Calculated properties

| crystal | space group | case | theory | result |
|---|---|---|---|---|
| Bi₂ZrO₄Cl₂ | P4/mmm | - | r2SCAN+rVV10 | lowest optic-mode frequency ω_opt,min 50 1/cm; maximum phonon frequency ω_max at Γ (with NAC) 620 1/cm; summed width of the hyperbolic frequency windows 350 1/cm |
| Rb2PtSe2 | Immm | temperature: 300, bands: hse06, carriers: holes, doping: 19 | AMSET (r2SCAN's bands fitted to HSE06's, with spin-orbit coupling) | thermoelectric power factor (PF) anisotropy ratio, best/worst axis, with hole doping optimized for the best axis (AMSET, T = 300 K) 47.6 |